The reaction [C4H10O3P]* + Mo(cht)(CO)3 → [C4H10O3P]Mo(cht)(CO)2* + CO (Mo(cht)(CO)3 = tricarbonyl(cycloheptatriene)molybdenum) at a full inhibitor layer of butylphosphonic acid (bound by BuPO3H2 + OH* → PC4H10O3* + H2O; 3.4 per nm²), less one molecule per cell, on amorphous SiO2 with 4.1 OH per nm² (1.45 nm² cell, gas at 10 Pa) was studied in transition-state theory on optB88-vdW//r2SCAN+rVV10 (remark: not checked against measurements; an unconfirmed saddle; one patch of a glass that a learned potential made; the slab has a lower form; with estimated vibrations), where its kB T² d ln k/dT for the reaction from the adsorbed state at 250 °C equals 1.30 eV, its common logarithm of the forward reaction rate coefficient (per second, from the adsorbed state) at 250 °C equals 0.7, its lg(k_rev/s⁻¹), T = 250 °C equals 9.2 and its log10 γ (γ = reaction probability per collision) at 250 °C equals -8.4.